Simulation summary

According to DFT-r2SCAN, NaCl-type tin arsenide has a ΔE_f of -0.05 eV atom⁻¹.

According to DFT-HSE06, YScBr₆ (R3, rhombohedral) has a calculated lowest direct bandgap of 4.69 eV.

At the DFT-r2SCAN level, Hf₃TiC₃N (Pm3̄m, cubic) shows a V/N of 11.7 Å^3/atom.

At the r²SCAN+U level, elpasolite-type K₂LiFeF₆ shows a ΔE_f of -3.00 eV atom⁻¹.